PBEsol run on Y2AlCo3 in R-3m, on the lattice of Y2FeCo3 finished: average nearest-neighbour interatomic distance = 2.592 angstrom, average of the 6 shortest interatomic distances from the Al site = 2.456 angstrom
HSE06 run on NaCdI3 in R-3, +2% (0001) biaxial strain, out-of-plane dimension fixed finished: average nearest-neighbour interatomic distance = 3.056 angstrom, minimum distance from Cd to its nearest neighbors = 3.015 angstrom, largest Cd–ligand distance in the first coordination shell = 3.061 angstrom
r2SCAN run on Ti3Nb2Cr2 in C2/m, lattice fixed to that of Ti3Nb2Mo2 finished: average nearest-neighbour interatomic distance = 2.672 angstrom, average of the 14 shortest interatomic distances from the Cr site = 2.934 angstrom
rVV10 run on α-O in C2/m, -4.5% biaxial strain in the (100) plane, other dimensions held finished: average nearest-neighbour interatomic distance = 1.228 angstrom, minimum distance from O to its nearest neighbors = 1.228 angstrom, largest O–ligand distance in the first coordination shell = 1.228 angstrom